Computed values

When RbMnAs [P4/nmm] (at 300 K) is calculated with r²SCAN+rVV10, the lattice thermal conductivity κL is 4.2 W/m·K, the κ_lat without phonon-isotope scattering is 4.3 W/m·K, the lattice thermal conductivity of a polycrystal with 100 nm grains is 3.0 W/m·K, the lattice thermal diffusivity (D_lat) is 2.8 mm²/s, the heat capacity at constant volume (Cv) is 1.53 MJ/(m³ K) and the specific-heat-weighted anharmonic phonon linewidth in percent of frequency is 1.2.

We ran DFT-r2SCAN on CuZnF6 [R-3] (at 300 K) (remark: metallic, and in good metals electrons carry most of the heat; the lattice part leaves out scattering by electrons, so may be too high) and found that its phonon thermal conductivity along the a axis is 5.0 W/m·K, its κL along b is 5.0 W/m·K and its c-axis lattice thermal conductivity is 7.3 W/m·K.

We ran r²SCAN+U on Sr3InCrO6 [R-3c] (calculated at 600 K) and found that its phonon thermal conductivity along the a axis is 2.4 W/m·K, its κL along b is 2.4 W/m·K and its c-axis lattice thermal conductivity is 4.0 W/m·K.

We ran DFT-r2SCAN on SrZn2O3 [Immm] (calculated at 300 K) and found that its lattice thermal conductivity κL is 4.5 W/m·K, its κ_lat without phonon-isotope scattering is 4.6 W/m·K, its lattice thermal conductivity of a polycrystal with 100 nm grains is 3.4 W/m·K, its lattice thermal diffusivity (D_lat) is 1.6 mm²/s, its heat capacity at constant volume (Cv) is 2.87 MJ/(m³ K) and its specific-heat-weighted anharmonic phonon linewidth in percent of frequency is 5.0.

When Ga2(HPO3)3 [P63/m] (calculated at 600 K) is calculated with DFT-r2SCAN, the phonon thermal conductivity along the a axis is 1.0 W/m·K, the κL along b is 1.0 W/m·K and the c-axis lattice thermal conductivity is 2.8 W/m·K.

When Sr3CaTe4 [Cmmm] (calculated at 600 K) is calculated with r²SCAN+rVV10, the phonon thermal conductivity along the a axis is 3.4 W/m·K, the κL along b is 3.1 W/m·K and the c-axis lattice thermal conductivity is 3.6 W/m·K.

We ran r²SCAN+rVV10 on o'-P2O5 [Pnma] (calculated at 300 K) and found that its phonon thermal conductivity along the a axis is 4.1 W/m·K, its κL along b is 14 W/m·K and its c-axis lattice thermal conductivity is 5.5 W/m·K.

When BiMgO3 [R3] (calculated at 600 K) is calculated with DFT-r2SCAN, the lattice thermal conductivity κL is 2.0 W/m·K, the κ_lat without phonon-isotope scattering is 2.0 W/m·K, the lattice thermal conductivity of a polycrystal with 100 nm grains is 1.6 W/m·K, the lattice thermal diffusivity (D_lat) is 0.64 mm²/s, the heat capacity at constant volume (Cv) is 3.10 MJ/(m³ K) and the specific-heat-weighted anharmonic phonon linewidth in percent of frequency is 7.1.

When FeB2O4 [P-1] (calculated at 600 K) is calculated with r²SCAN+U, the lattice thermal conductivity κL is 7.1 W/m·K, the κ_lat without phonon-isotope scattering is 7.3 W/m·K, the lattice thermal conductivity of a polycrystal with 100 nm grains is 6.1 W/m·K, the lattice thermal diffusivity (D_lat) is 1.7 mm²/s, the heat capacity at constant volume (Cv) is 4.21 MJ/(m³ K) and the specific-heat-weighted anharmonic phonon linewidth in percent of frequency is 2.5.

We ran r²SCAN+rVV10 on GaAl4Sb5 [Imm2] (calculated at 300 K) and found that its phonon thermal conductivity along the a axis is 42 W/m·K, its κL along b is 33 W/m·K and its c-axis lattice thermal conductivity is 37 W/m·K.

We ran DFT-r2SCAN on tetragonal Mg2CoH5 (calculated at 300 K) and found that its phonon thermal conductivity along the a axis is 9.4 W/m·K, its κL along b is 9.4 W/m·K and its c-axis lattice thermal conductivity is 7.9 W/m·K.

We ran DFT-r2SCAN on In2Ga4O9 [P-3c1] (at 600 K) and found that its phonon thermal conductivity along the a axis is 3.4 W/m·K, its κL along b is 3.4 W/m·K and its c-axis lattice thermal conductivity is 4.3 W/m·K.